Within r²SCAN, LaPt2Ge2 [P4/nmm] is found to have a real part of the dielectric constant at a wavelength of 633 nm of -3.4 and an imaginary part of the relative permittivity at 633 nm of 13.

cubic ZrFe$_4$Cu [F$\bar{4}$3m, #216] was studied in r²SCAN, where its real part of the dielectric constant at a wavelength of 633 nm equals -4.7 and its imaginary part of the relative permittivity at 633 nm equals 24.

Within r²SCAN, monoclinic HfZrS [C2/m, #12] is found to have a real part of the dielectric constant at a wavelength of 633 nm of 4.4 and an imaginary part of the relative permittivity at 633 nm of 17.

CrCuAl2 [P4/mmm] was studied in r²SCAN, where its real part of the dielectric constant at a wavelength of 633 nm equals 3.7 and its imaginary part of the relative permittivity at 633 nm equals 26.

trigonal InZrSe$_2$ [P$\bar{3}$m1, #164] was studied in r2SCAN+rVV10, where its real part of the dielectric constant at a wavelength of 633 nm equals 8.0 and its imaginary part of the relative permittivity at 633 nm equals 8.4.

tetragonal FeNi$_3$Pt$_4$ [I4/mmm, #139] was studied in r²SCAN, where its real part of the dielectric constant at a wavelength of 633 nm equals -9.8 and its imaginary part of the relative permittivity at 633 nm equals 28.

monoclinic CaNiSi [P2$_1$/c, #14] was studied in r²SCAN, where its real part of the dielectric constant at a wavelength of 633 nm equals -1.2 and its imaginary part of the relative permittivity at 633 nm equals 17.

Within r2SCAN+rVV10, YBi3 [Pmm2] is found to have a real part of the dielectric constant at a wavelength of 633 nm of -2.5 and an imaginary part of the relative permittivity at 633 nm of 31.

Within r²SCAN, trigonal PdTi$_3$S$_6$ [P$\bar{3}$1c, #163] is found to have a real part of the dielectric constant at a wavelength of 633 nm of 5.9 and an imaginary part of the relative permittivity at 633 nm of 12.

Within r²SCAN, orthorhombic MgAlB$_4$ [Immm, #71] is found to have a real part of the dielectric constant at a wavelength of 633 nm of -2.7 and an imaginary part of the relative permittivity at 633 nm of 3.8.

cubic Y$_7$Mg [Fm$\bar{3}$m, #225] was studied in r²SCAN, where its real part of the dielectric constant at a wavelength of 633 nm equals -8.7 and its imaginary part of the relative permittivity at 633 nm equals 14.

Ca4AuIn [P21/m] was studied in r²SCAN, where its real part of the dielectric constant at a wavelength of 633 nm equals -7.7 and its imaginary part of the relative permittivity at 633 nm equals 12.